[DFT (r2SCAN)] GaRh2Sc2 (Immm, orthorhombic): resistivity times mean free path along worst axis = 24.7 ×10⁻¹⁶ Ω m²
[r2SCAN+rVV10] Mn2NiTe6 (P-31m, trigonal): resistivity times mean free path along worst axis = 24.8 ×10⁻¹⁶ Ω m², spin polarisation of current = 54 %